DFT-r2SCAN predicts that Hf4AlC2 [Cmcm] has a G of 115 GPa, a Young's modulus E of 280 GPa, a Poisson ratio (ν) of 0.22, a density ρ of 11.4 g/cm3, a bulk modulus B of 168 GPa and a universal anisotropy index A^U of 0.30.
DFT-r2SCAN gives KLi4NbO5 [P-1] a G of 47.3 GPa, a Young's modulus E of 117 GPa, a Poisson ratio (ν) of 0.24, a density ρ of 3.34 g/cm3, a bulk modulus B of 71.8 GPa and a universal anisotropy index A^U of 0.53.
DFT-r2SCAN predicts that SrCu4Si [Cmmm] has a G of 44.5 GPa, a Young's modulus E of 116 GPa, a Poisson ratio (ν) of 0.30, a density ρ of 6.52 g/cm3, a bulk modulus B of 95.3 GPa and a universal anisotropy index A^U of 0.32.
DFT-r2SCAN predicts that Rh2AuSi4 [R-3m] has a G of 32.7 GPa, a Young's modulus E of 91.8 GPa, a Poisson ratio (ν) of 0.40, a density ρ of 7.80 g/cm3, a bulk modulus B of 158 GPa and a universal anisotropy index A^U of 3.3.
r²SCAN+U predicts that CaMg14CrO16 [Pmmm] has a G of 118 GPa, a Young's modulus E of 285 GPa, a Poisson ratio (ν) of 0.20, a density ρ of 3.67 g/cm3, a bulk modulus B of 161 GPa and a universal anisotropy index A^U of 0.20.
r²SCAN+rVV10 gives C14H18Cu2N2O14 [P-1] a G of 14.0 GPa, a Young's modulus E of 36.1 GPa, a Poisson ratio (ν) of 0.29, a density ρ of 2.06 g/cm3, a bulk modulus B of 21.3 GPa and a universal anisotropy index A^U of 6.3.
DFT-r2SCAN gives Y2CoAuAl4 [Amm2] a G of 58.1 GPa, a Young's modulus E of 145 GPa, a Poisson ratio (ν) of 0.25, a density ρ of 6.00 g/cm3, a bulk modulus B of 93.1 GPa and a universal anisotropy index A^U of 0.58.
DFT-r2SCAN predicts that BaPd4BiAs2 [P4/mmm] has a G of 15.5 GPa, a Young's modulus E of 43.5 GPa, a Poisson ratio (ν) of 0.40, a density ρ of 8.57 g/cm3, a bulk modulus B of 72.5 GPa and a universal anisotropy index A^U of 0.36.